Computed values

Ba₆PdSb₂N (No. 14) by r2SCAN+rVV10 → net magnetic moment 0.1 μB/atom
BaMgGa (No. 129) by DFT (r2SCAN) → volume 31 Å³/atom